DFT results

tungstia (P-42_1m, No. 113)
functional: HSE06@PBE
computed electronic band gap: 2.7 eV
measured: WO3 (P21/c): band gap = 2.7 eV

tetramanganese nitride (Pm-3m, No. 221)
functional: WC
remark: doubtful
net magnetization: 0.3 μB per atom
measured: saturation moment per atom = 0.194 μB

FeRu (Pm-3m, No. 221)
functional: GGA-PBEsol
cell volume per atom: 12 Å^3/atom

thallium thiogallate, isolated sheet, in-plane εxx = εyy = +2%
functional: DFT-LDA
remark: doubtful
ionization energy: 6.8 eV

RuNi (R-3m, No. 166)
functional: GGA-PBE
D(E) averaged from about 0.2 eV below to about 0.2 eV above EF: 1.394 states/eV per atom
average Fermi velocity: 3.557 10⁵ m/s

Sc4InN5 (R-3m, No. 166), -1% uniaxial strain parallel to [11-20]
functional: DFT-LDA
cell volume per atom: 11 Å^3/atom

HfTiSi2 (Pmn2_1, No. 31)
functional: rSCAN
D(E) averaged from about 0.2 eV below to about 0.2 eV above EF: 0.257 states/eV per atom

M'-LuTaO4 (P2/c), +3% biaxial strain in the (001) plane
functional: GGA-PBEsol
d_max from Lu to its first coordination shell: 2.763 Å
strain perpendicular to the (001) plane: -1.661 %